Calculated properties

Sn₄Bi (P2₁/c)
functional: r2SCAN+rVV10
⟨q_Bader⟩(Sn): 0.03 e
⟨q_Bader⟩(Bi): -0.13 e

NbO₂F (P1̄)
functional: DFT (r2SCAN)
⟨q_Bader⟩(Nb): 2.97 e
⟨q_Bader⟩(O): -1.12 e
⟨q_Bader⟩(F): -0.74 e

NiAuZn₂ (I4/mmm)
functional: DFT (r2SCAN)
⟨q_Bader⟩(Ni): -0.03 e
⟨q_Bader⟩(Au): -0.82 e
⟨q_Bader⟩(Zn): 0.42 e

La₂(CN₂)NI (Cmmm)
functional: DFT (r2SCAN)
⟨q_Bader⟩(La): 1.95 e
⟨q_Bader⟩(C): 1.74 e
⟨q_Bader⟩(N): -1.65 e
⟨q_Bader⟩(I): -0.69 e

YNi₅Ge₂ (Immm)
functional: DFT (r2SCAN)
⟨q_Bader⟩(Y): 1.73 e
⟨q_Bader⟩(Ni): -0.26 e
⟨q_Bader⟩(Ge): -0.23 e

Fe₄Si (I4/m)
functional: DFT (r2SCAN)
⟨q_Bader⟩(Fe): 0.07 e
⟨q_Bader⟩(Si): -0.30 e

Ti6SiN4 (Cmcm)
functional: DFT (r2SCAN)
⟨q_Bader⟩(Ti): 1.53 e
⟨q_Bader⟩(Si): -1.79 e
⟨q_Bader⟩(N): -1.84 e

K₃TlMn₂Cl₉ (P3̄m1)
functional: r2SCAN+U+rVV10
⟨q_Bader⟩(K): 0.90 e
⟨q_Bader⟩(Tl): 1.00 e
⟨q_Bader⟩(Mn): 1.47 e
⟨q_Bader⟩(Cl): -0.74 e